Calculated properties

crystal & space group & functional & remark & result \\
\hline
CdAlGe$_{3}$Si$_{3}$AsS(0001) & R3m & r2SCAN & may be polar & surface energy 0.9 J/m² \\
WTc2H & Immm & vdW-DF-cx & - & density 13.74 g cm⁻³; energy relative to the most stable decomposition products 180 meV/atom; N(E$_{F}$) 0.74 per eV per atom \\